Calculated properties

wurtzite Al0.67Sc0.33N alloyed with Hf at 8.33% of the metal sites and C at 8.33% of the non-metal sites, no applied stress, one SQS realization with cell contents Al28Sc16Hf4C4N44 by r2SCAN+rVV10 -> effective coordination number of Al 4.0, mean bond length of Al 1.923 Å, effective coordination number of Sc 4.1, mean bond length of Sc 2.100 Å, effective coordination number of Hf 4.2, mean bond length of Hf 2.079 Å
AlN with dual cation substitution by Ca (16.7%) and Ti (16.7%) in the layered-hexagonal (h-BN-type) phase, layers held planar, in-plane cell vectors of the wurtzite phase's (0001) plane scaled by +2% biaxial strain, one special quasi-random Al32Ca8Ti8N48 cell by r2SCAN+rVV10 -> effective coordination number of Al 3.8, mean bond length of Al 1.897 Å, effective coordination number of Ca 4.7, mean bond length of Ca 2.211 Å, effective coordination number of Ti 4.1, mean bond length of Ti 1.941 Å